First-principles data

transition-state theory on optB88-vdW//r²SCAN+rVV10 (no better than guessing on published processes) predicts that the initial uptake of HfCl4 after the inhibitor butanethiol (100 Pa; a layer with a one-molecule gap in each cell wherever it stays) on Pt(111) (clean) vs. a-SiO₂ (4.1 OH nm⁻²) (precursor at 10 Pa) (remark: r2SCAN+rVV10 missed its lab check on sticking probabilities; first steps on ideal surfaces, not a film's selectivity; one patch of a glass that a learned potential made; the limits are for a further step that takes 1 s or no time; the slab has a lower form; this approach missed its lab check on selectivity; uptake on Pt(111) is rough) has a minimum log10 ratio of the uptake rate on Pt(111) to that on SiO₂ at 150 °C of -7.1, a minimum log10 ratio of the uptake rate on Pt(111) to that on SiO₂ at 250 °C of -8.9, a minimum log10 ratio of the uptake rate on Pt(111) to that on SiO₂ at 350 °C of -10.0, an upper limit of log10 of the uptake rate on Pt(111) over that on SiO₂ at 150 °C of 0.0, an upper limit of log10 of the uptake rate on Pt(111) over that on SiO₂ at 250 °C of 0.0 and an upper limit of log10 of the uptake rate on Pt(111) over that on SiO₂ at 350 °C of 0.1.